Computed values

We ran DFT-r2SCAN on Ni12CuSb3 (No. 123) and found that its states at Fermi level with spin-orbit coupling is 0.41 per eV per atom.

We ran DFT-r2SCAN on MgHf2Pt9 (No. 123) and found that its states at Fermi level with spin-orbit coupling is 0.56 per eV per atom and its cohesive energy with spin-orbit coupling is 5.98 eV/atom.

We ran DFT-r2SCAN on Sr2Au7Bi (P-4m2) and found that its states at Fermi level with spin-orbit coupling is 0.32 per eV per atom.

We ran r2SCAN+rVV10 on TaTeSe (No. 11) and found that its states at Fermi level with spin-orbit coupling is 0.52 per eV per atom.

When Ca2Au4ZnGa3 (No. 115) is calculated with DFT-r2SCAN, the states at Fermi level with spin-orbit coupling is 0.44 per eV per atom.

When YPt2In2 (No. 129) is calculated with DFT-r2SCAN, the states at Fermi level with spin-orbit coupling is 0.44 per eV per atom.

We ran DFT-r2SCAN on Y5Ir2Ge (No. 140) and found that its states at Fermi level with spin-orbit coupling is 0.86 per eV per atom.

When ordered Ba2.5Ca0.5Au2 (No. 12) is calculated with DFT-r2SCAN, the states at Fermi level with spin-orbit coupling is 0.64 per eV per atom.

We ran DFT-r2SCAN on Cr5Rh6Pt (No. 71) and found that its states at Fermi level with spin-orbit coupling is 0.81 per eV per atom and its cohesive energy with spin-orbit coupling is 4.69 eV/atom.

We ran r2SCAN+rVV10 on Au3Bi2Sb (No. 63) and found that its states at Fermi level with spin-orbit coupling is 0.39 per eV per atom.

When CaPtGe2 (Cmcm) is calculated with DFT-r2SCAN, the states at Fermi level with spin-orbit coupling is 0.30 per eV per atom.

When Ta2Rh4Zn3 (C2/m) is calculated with DFT-r2SCAN, the states at Fermi level with spin-orbit coupling is 0.35 per eV per atom and the cohesive energy with spin-orbit coupling is 5.03 eV/atom.